formula  symmetry  system  functional  work function [eV]
IrRhNi<sub>2</sub>Al<sub>4</sub> (11-20)  R-3m  8.3 Å thick film  r2SCAN+rVV10  4.99
SrRhBi  P21/m  (010) surface, 11.3 Å film  TM  3.41